ScSn4Ta2 in I4/mmm was studied in MS-PBEl, where its DOS within ~0.2 eV of EF equals 0.699 states/eV per atom.
Within vdW-DF-C09, CMn2 in P6_3/mmc is found to have a DOS within ~0.2 eV of EF of 0.483 states/eV per atom.